When KHS (Pmm2) is calculated with rev-vdW-DF2 (remark: doubtful), the harmonic average of the effective mass of holes over crystal directions is 0.993 m_e. When tetragonal LiFeSe2 (I-42d, #122) is calculated with MACE-MPA-0 (machine-learned potential) (remark: not the ground state), the C44 is 11.60 GPa, the Poisson's ratio (Voigt–Reuss–Hill average) is 0.375, the longitudinal wave velocity of the polycrystalline aggregate is 3.123 km s⁻¹, the v_t (polycrystal) is 1.395 km s⁻¹ and the elastic-constant Debye temperature T_D is 165.0 K. We ran HSE06 on orthorhombic Ag4Cl2IBr (Ama2, #40) and found that its mean atomic volume is 31 Å3/atom. We ran HISS on tetragonal Pb6SiGeO2 (P4/mmm, #123) and found that its mean atomic volume is 24 Å3/atom. We ran HSE12s on cubic Sc2Ni6B (Fm-3m, #225) (+0.8% uniaxial deformation along [110]) and found that its calculated band gap is 0.0 eV. We ran r²SCAN on Sc2Te3 (Fddd) (remark: doubtful: it includes the strain energy of another functional's geometry) and found that its heat of formation is -1.4 eV atom⁻¹. We ran r²SCAN on rhombohedral SrPb2Sb2 (R-3m, #166) and found that its calculated band gap is 0.0 eV. When LiNi5 (P-62m) is calculated with MACE-MPA-0 (machine-learned potential), the mean atomic volume is 11 Å3/atom.